Computed values

gas-phase negative ion formation via e⁻ + TaF4(NH2) → TaF3(NH2)⁻ + F / r2SCAN-D4//ωB97X-D3(BJ) (remark: not checked against measurements) / reaction threshold energy from thermochemistry at 0 K: 5.13 eV
EI fragmentation AsO(OH) + e⁻ → [OH]⁺ + AsO + 2e⁻ (gas phase) / PBE0-D3(BJ)//ωB97X-D3(BJ) (remark: not checked against measurements) / reaction threshold energy from thermochemistry at 0 K: 16.82 eV
gas-phase dissociative ionization e⁻ + Ta(NEt)H3 → TaH3⁺ + NEt + 2 e⁻ / r2SCAN-D4//ωB97X-D3(BJ) (remark: not checked against measurements) / reaction threshold energy from thermochemistry at 0 K: 14.25 eV
dissociative electron ionisation of an isolated InHFCl molecule giving neutral InHCl, F⁺ and 2 outgoing electrons / r2SCAN-D4//ωB97X-D3(BJ) (remark: not checked against measurements) / reaction threshold energy from thermochemistry at 0 K: 22.25 eV
EI fragmentation PO2(OH) + e⁻ → [OH]⁺ + PO2 + 2e⁻ (gas phase) / PBE0-D3(BJ)//ωB97X-D3(BJ) (remark: not checked against measurements) / reaction threshold energy from thermochemistry at 0 K: 17.38 eV
formation of the CO⁺/IrH(CO)⁻ ion pair in electron collisions with free IrH(CO)2 molecules / PBE0-D3(BJ)//ωB97X-D3(BJ) (remark: not checked against measurements; includes a large, rough spin-orbit shift) / reaction threshold energy from thermochemistry at 0 K: 14.23 eV
gas-phase dissociative electron attachment e⁻ + GaMe(OH)2 → Ga(OH)2⁻ + CH3 / B2GP-PLYP-D3(BJ)//ωB97X-D3(BJ) (remark: not checked against measurements) / reaction threshold energy from thermochemistry at 0 K: 1.18 eV
gas-phase dissociative ionization e⁻ + B(NHMe)3 → B(NHMe)2⁺ + NHMe + 2 e⁻ / B2GP-PLYP-D3(BJ)//ωB97X-D3(BJ) (remark: not checked against measurements) / reaction threshold energy from thermochemistry at 0 K: 10.31 eV
the gas-phase ion-pair formation e⁻ + TiCl2(NH2)2 → TiCl(NH2)2⁺ + Cl⁻ + e⁻ / CCSD(T)//ωB97X-D3(BJ) (remark: not checked against measurements; some of this molecule's thresholds have a large triples correction) / reaction threshold energy from thermochemistry at 0 K: 8.01 eV
the gas-phase dissociative ionization e⁻ + GeH2(NHMe2) → GeH(NHMe2)⁺ + H + 2 e⁻ / CCSD(T)//ωB97X-D3(BJ) (remark: not checked against measurements) / reaction threshold energy from thermochemistry at 0 K: 9.11 eV
dissociative electron capture by gaseous NbF5(OH2) to give NbF4(OH2) + F⁻ / B2GP-PLYP-D3(BJ)//ωB97X-D3(BJ) (remark: not checked against measurements) / reaction threshold energy from thermochemistry at 0 K: 2.04 eV
gas-phase dissociative ionization e⁻ + 1,2,4,5-C6H2F4 → C6HF4 (SMILES Fc1[c]c(F)c(F)cc1F) + H⁺ + 2 e⁻, parent molecule: 1,2,4,5-tetrafluorobenzene / PBE0-D3(BJ)//ωB97X-D3(BJ) / reaction threshold energy from thermochemistry at 0 K: 18.53 eV
electron-induced dipolar dissociation of gaseous IrCl3 into Cl⁻ and IrCl2⁺ / ωB97M-V//ωB97X-D3(BJ) (remark: not checked against measurements) / reaction threshold energy from thermochemistry at 0 K: 8.83 eV
gas-phase ion-pair formation e⁻ + SnH3Et → SnH2Et⁺ + H⁻ + e⁻ / PBE0-D3(BJ)//ωB97X-D3(BJ) (remark: not checked against measurements) / reaction threshold energy from thermochemistry at 0 K: 9.51 eV
gas-phase dissociative ionization e⁻ + MoCl5(SMe) → MoCl5 + SMe⁺ + 2 e⁻ / PBE0-D3(BJ)//ωB97X-D3(BJ) (remark: not checked against measurements) / reaction threshold energy from thermochemistry at 0 K: 9.96 eV
the gas-phase dissociative electron attachment e⁻ + SnH3(vinyl) → SnH3⁻ + C2H3 / ωB97M-V//ωB97X-D3(BJ) (remark: not checked against measurements) / reaction threshold energy from thermochemistry at 0 K: 1.36 eV
dissociative electron capture by gaseous ReO3H to give ReO3 + H⁻ / ωB97M-V//ωB97X-D3(BJ) (remark: not checked against measurements) / reaction threshold energy from thermochemistry at 0 K: 2.68 eV
electron-induced dipolar dissociation of gaseous GaOI into O⁻ and GaI⁺ / CCSD(T)//ωB97X-D3(BJ) (remark: not checked against measurements) / reaction threshold energy from thermochemistry at 0 K: 11.04 eV
the gas-phase dissociative ionization e⁻ + AlBr3(CO) → AlBr3 + CO⁺ + 2 e⁻ / ωB97M-V//ωB97X-D3(BJ) (remark: not checked against measurements) / reaction threshold energy from thermochemistry at 0 K: 14.65 eV
the gas-phase dissociative electron attachment e⁻ + RhCl(PF3) → Rh(PF3)⁻ + Cl / ωB97M-V//ωB97X-D3(BJ) (remark: not checked against measurements; unsure, as CCSD(T) disagrees; a ground state's spin is unsure) / reaction threshold energy from thermochemistry at 0 K: 1.98 eV
dissociative electron capture by gaseous HfH3(SH) to give HfH2(SH) + H⁻ / PBE0-D3(BJ)//ωB97X-D3(BJ) (remark: not checked against measurements) / reaction threshold energy from thermochemistry at 0 K: 2.63 eV
formation of the SiH3⁺/TeCl⁻ ion pair in electron collisions with free Te(SiH3)Cl molecules / PBE0-D3(BJ)//ωB97X-D3(BJ) (remark: not checked against measurements) / reaction threshold energy from thermochemistry at 0 K: 8.46 eV
dissociative electron capture by gaseous MoSCl2 to give MoCl2 + S⁻ / CCSD(T)//ωB97X-D3(BJ) (remark: not checked against measurements; some of this molecule's thresholds have a large triples correction) / reaction threshold energy from thermochemistry at 0 K: 2.65 eV
gas-phase dissociative ionization e⁻ + SiCpH3 → SiCpH2 + H⁺ + 2 e⁻ / r2SCAN-D4//ωB97X-D3(BJ) (remark: not checked against measurements) / reaction threshold energy from thermochemistry at 0 K: 17.28 eV
gas-phase negative ion formation via e⁻ + C2F5Cl → C2F5⁻ + Cl, parent molecule: chloropentafluoroethane / r2SCAN-D4//ωB97X-D3(BJ) (remark: not checked against measurements) / reaction threshold energy from thermochemistry at 0 K: 1.86 eV
the gas-phase dissociative ionization e⁻ + NbF2Cl3 → NbF2Cl2 + Cl⁺ + 2 e⁻ / r2SCAN-D4//ωB97X-D3(BJ) (remark: not checked against measurements) / reaction threshold energy from thermochemistry at 0 K: 16.53 eV
the gas-phase dissociative ionization e⁻ + TiCl2(NH3) → TiCl2 + NH3⁺ + 2 e⁻ / r2SCAN-D4//ωB97X-D3(BJ) (remark: not checked against measurements) / reaction threshold energy from thermochemistry at 0 K: 11.19 eV
gas-phase negative ion formation via e⁻ + CCl2BrI → CCl2Br⁻ + I / PBE0-D3(BJ)//ωB97X-D3(BJ) (remark: not checked against measurements) / reaction threshold energy from thermochemistry at 0 K: -0.41 eV
the gas-phase ion-pair formation e⁻ + TaO(OH)2 → TaO(OH)⁺ + OH⁻ + e⁻ / r2SCAN-D4//ωB97X-D3(BJ) (remark: not checked against measurements) / reaction threshold energy from thermochemistry at 0 K: 11.44 eV
the gas-phase dissociative electron attachment e⁻ + GaCl3(C2H4) → GaCl2(C2H4)⁻ (as loosely held pieces) + Cl / r2SCAN-D4//ωB97X-D3(BJ) (remark: not checked against measurements) / reaction threshold energy from thermochemistry at 0 K: 1.46 eV
gas-phase ion-pair formation e⁻ + YCl2(NHMe) → YCl2⁻ + NHMe⁺ (rearranged) + e⁻ / B2GP-PLYP-D3(BJ)//ωB97X-D3(BJ) (remark: not checked against measurements) / reaction threshold energy from thermochemistry at 0 K: 8.41 eV
gas-phase dissociative ionization e⁻ + GeMe(OMe) → GeMe⁺ + OCH3 + 2 e⁻ / B2GP-PLYP-D3(BJ)//ωB97X-D3(BJ) (remark: not checked against measurements) / reaction threshold energy from thermochemistry at 0 K: 10.87 eV